{"compound": "Ni₃Al", "space_group": "Pm3̄m, no. 221", "system": "Cl at a vacancy trap on the Al sublattice", "method": "PBEsol on rescaled r²SCAN geometries", "remark": "not checked against measurements; run without spin, though r2SCAN would give the crystal moments; the small cell strains the interstitial, raising its energy", "log10 of the vacancy concentration per host atom required to trap 50% of the Cl at 100 °C": -51.8, "log10 of the vacancy concentration per host atom required to trap 50% of the Cl at 400 °C": -29.3, "log10 of the vacancy concentration per host atom required to trap 50% of the Cl at 800 °C": -18.9}
{"compound": "TiSi2", "space_group": "Fddd", "system": "Cl trapped at a vacancy of Si", "method": "PBEsol on rescaled r²SCAN geometries", "remark": "not checked against measurements", "log10 of the vacancy concentration per host atom required to trap 50% of the Cl at 100 °C": -72.7, "log10 of the vacancy concentration per host atom required to trap 50% of the Cl at 400 °C": -40.3, "log10 of the vacancy concentration per host atom required to trap 50% of the Cl at 800 °C": -25.3}
{"compound": "CoAl", "space_group": "Pm3̄m, no. 221", "system": "Cl at a vacancy trap on the Al sublattice", "method": "PBEsol on rescaled r²SCAN geometries", "remark": "not checked against measurements; run without spin, though r2SCAN would give the crystal moments; the small cell strains the interstitial, raising its energy", "log10 of the vacancy concentration per host atom required to trap 50% of the Cl at 100 °C": -73.5, "log10 of the vacancy concentration per host atom required to trap 50% of the Cl at 400 °C": -41.0, "log10 of the vacancy concentration per host atom required to trap 50% of the Cl at 800 °C": -26.0}
{"compound": "Ru", "space_group": "P6₃/mmc, no. 194", "system": "vacancy-trapped chlorine", "method": "RPBE on rescaled r²SCAN geometries", "remark": "not checked against measurements; the small cell strains the interstitial, raising its energy", "log10 of the vacancy concentration per host atom required to trap 50% of the Cl at 100 °C": -77.8, "log10 of the vacancy concentration per host atom required to trap 50% of the Cl at 400 °C": -43.5, "log10 of the vacancy concentration per host atom required to trap 50% of the Cl at 800 °C": -27.6}
{"compound": "PtAl₂", "space_group": "Fm3̄m, no. 225", "system": "Cl at a vacancy trap on the Pt sublattice", "method": "PBEsol on rescaled r²SCAN geometries", "remark": "not checked against measurements; a lower, broken-up form of the interstitial isn't counted", "log10 of the vacancy concentration per host atom required to trap 50% of the Cl at 100 °C": -49.5, "log10 of the vacancy concentration per host atom required to trap 50% of the Cl at 400 °C": -27.2, "log10 of the vacancy concentration per host atom required to trap 50% of the Cl at 800 °C": -16.8}
{"compound": "Al₃Sc", "space_group": "Pm3̄m, no. 221", "system": "Cl at a vacancy trap on the Sc sublattice", "method": "RPBE on rescaled r²SCAN geometries", "remark": "not checked against measurements", "log10 of the vacancy concentration per host atom required to trap 50% of the Cl at 100 °C": -34.3, "log10 of the vacancy concentration per host atom required to trap 50% of the Cl at 400 °C": -18.8, "log10 of the vacancy concentration per host atom required to trap 50% of the Cl at 800 °C": -11.7}
{"compound": "NiSi", "space_group": "Pnma, no. 62", "system": "Cl at a vacancy trap on the Ni sublattice", "method": "r²SCAN+rVV10 on rescaled r²SCAN geometries", "remark": "not checked against measurements; the small cell strains the interstitial, raising its energy", "log10 of the vacancy concentration per host atom required to trap 50% of the Cl at 100 °C": -29.1, "log10 of the vacancy concentration per host atom required to trap 50% of the Cl at 400 °C": -16.3, "log10 of the vacancy concentration per host atom required to trap 50% of the Cl at 800 °C": -10.3}
{"compound": "RuSi", "space_group": "Pm3̄m, no. 221", "system": "Cl at a vacancy trap on the Si sublattice", "method": "r²SCAN+rVV10 on rescaled r²SCAN geometries", "remark": "not checked against measurements; the small cell strains the interstitial, raising its energy", "log10 of the vacancy concentration per host atom required to trap 50% of the Cl at 100 °C": -69.9, "log10 of the vacancy concentration per host atom required to trap 50% of the Cl at 400 °C": -38.8, "log10 of the vacancy concentration per host atom required to trap 50% of the Cl at 800 °C": -24.5}
{"compound": "OsAl", "space_group": "Pm3̄m, no. 221", "system": "Cl at a vacancy trap on the Os sublattice", "method": "RPBE on rescaled r²SCAN geometries", "remark": "not checked against measurements", "log10 of the vacancy concentration per host atom required to trap 50% of the Cl at 100 °C": -60.4, "log10 of the vacancy concentration per host atom required to trap 50% of the Cl at 400 °C": -34.3, "log10 of the vacancy concentration per host atom required to trap 50% of the Cl at 800 °C": -22.2}
{"compound": "RhAl", "space_group": "Pm3̄m, no. 221", "system": "Cl at a vacancy trap on the Al sublattice", "method": "RPBE on rescaled r²SCAN geometries", "remark": "not checked against measurements; the small cell strains the interstitial, raising its energy", "log10 of the vacancy concentration per host atom required to trap 50% of the Cl at 100 °C": -55.0, "log10 of the vacancy concentration per host atom required to trap 50% of the Cl at 400 °C": -30.6, "log10 of the vacancy concentration per host atom required to trap 50% of the Cl at 800 °C": -19.3}
{"compound": "TaC", "space_group": "Fm3̄m, no. 225", "system": "Cl at a vacancy trap on the Ta sublattice", "method": "PBEsol on rescaled r²SCAN geometries", "remark": "not checked against measurements; the small cell strains the interstitial, raising its energy", "log10 of the vacancy concentration per host atom required to trap 50% of the Cl at 100 °C": -72.9, "log10 of the vacancy concentration per host atom required to trap 50% of the Cl at 400 °C": -40.7, "log10 of the vacancy concentration per host atom required to trap 50% of the Cl at 800 °C": -25.8}
{"compound": "IrAl", "space_group": "Pm3̄m, no. 221", "system": "Cl at a vacancy trap on the Al sublattice", "method": "PBEsol on rescaled r²SCAN geometries", "remark": "not checked against measurements; the real crystal is probably full of vacancies, unlike this ideal one; the small cell strains the interstitial, raising its energy", "log10 of the vacancy concentration per host atom required to trap 50% of the Cl at 100 °C": -58.0, "log10 of the vacancy concentration per host atom required to trap 50% of the Cl at 400 °C": -32.2, "log10 of the vacancy concentration per host atom required to trap 50% of the Cl at 800 °C": -20.2}
{"compound": "TaN", "space_group": "P6̄2m, no. 189", "system": "Cl at a vacancy trap on the Ta sublattice, most stable of the nonequivalent Ta vacancy sites", "method": "PBEsol on rescaled r²SCAN geometries", "remark": "not checked against measurements; the small cell strains the interstitial, raising its energy; includes the vacancy's move to another kind of site", "log10 of the vacancy concentration per host atom required to trap 50% of the Cl at 100 °C": -52.7, "log10 of the vacancy concentration per host atom required to trap 50% of the Cl at 400 °C": -29.3, "log10 of the vacancy concentration per host atom required to trap 50% of the Cl at 800 °C": -18.4}
{"compound": "Rh", "space_group": "Fm3̄m, no. 225", "system": "vacancy-trapped chlorine", "method": "PBEsol on rescaled r²SCAN geometries", "remark": "not checked against measurements; the small cell strains the interstitial, raising its energy", "log10 of the vacancy concentration per host atom required to trap 50% of the Cl at 100 °C": -64.6, "log10 of the vacancy concentration per host atom required to trap 50% of the Cl at 400 °C": -36.8, "log10 of the vacancy concentration per host atom required to trap 50% of the Cl at 800 °C": -23.9}